{"formula": "clean anatase-TiO2(101) slab", "case": "I atom (in H2ISi; bonded to Si, and to Ti of the surface) of reacted SiH2I2 (split into H2ISi (on O and Ti) and I (on Ti)), adsorbate coverage of 0.86 per nm²", "xc": "r2SCAN ΔSCF on r2SCAN+rVV10 geometries", "remark": "not checked against measurements; other products may be lower", "chemical shift ΔEb of the iodine 3d5/2 binding energy relative to iodine bonded to silicon in SiH2I2 vapour [eV]": -1.01, "I 3d5/2 BE shift, initial-state part (reference: I bonded to Si in gas-phase SiH2I2) [eV]": 0.27, "final-state component ΔE_final of the I 3d5/2 shift from I bonded to Si in SiH2I2 gas [eV]": -1.28}
{"formula": "O-precovered Ru(0001) (0.25 ML, hcp sites, 2×2)", "case": "I atom (bonded to H, and to Ru of the surface) of intact adsorbed HI, adsorbate coverage of 0.99 per nm²", "xc": "r2SCAN ΔSCF on r2SCAN+rVV10 geometries", "remark": "not checked against measurements; at best metastable, as a reacted form is lower", "I 3d5/2 binding energy shift relative to I bonded to H in gas-phase HI (work function of the adsorbate-free surface added) [eV]": -1.59, "I 3d5/2 BE shift, initial-state part (adsorbate-free surface WF added, reference: I bonded to H in gas-phase HI) [eV]": 1.66, "I 3d5/2 BE shift due to final-state effects, referenced to I bound to H in HI vapor (WF of the adsorbate-free surface added to the BE) [eV]": -3.25}
{"formula": "clean Rh(111) surface", "case": "I atom (bonded to Ti, and to 2 Rh of the surface) of intact adsorbed TiI4, adsorbate coverage of 1.01 per nm²", "xc": "r2SCAN ΔSCF on r2SCAN+rVV10 geometries", "remark": "not checked against measurements; partly dissociated, with a bond stretched by over 18%; at best metastable, as a reacted form is lower", "core-level I 3d5/2 binding-energy shift (relative to I bonded to Ti in gaseous titanium tetraiodide, after adding the adsorbate-free surface's work function) [eV]": -1.19, "initial-state part of the I 3d5/2 shift (relative to I bonded to Ti in gaseous titanium tetraiodide, after adding the adsorbate-free surface's work function) [eV]": 1.22, "final-state (screening) part of the I 3d5/2 shift (relative to I bonded to Ti in gaseous titanium tetraiodide, after adding the adsorbate-free surface's work function) [eV]": -2.41}